{"compound": "amorphous InGaZnO₄ (quenching rate = 3 K/ps) with one O atom replaced by F", "system": "O site originally coordinated by two Ga at 1.84 and 1.86 Å and one In at 2.20 Å", "method": "r²SCAN", "remark": "a learned potential made the glass; not checked against measurements; one site in one model", "incorporation energy of ½F₂ into the O vacancy (initial charge 0, final charge +1, Fermi energy at the CBM, negative if exothermic) [eV]": -4.52, "incorporation energy of ½F₂ into the O vacancy (initial charge +2, final charge +1, Fermi energy at the CBM, negative if exothermic) [eV]": -5.74}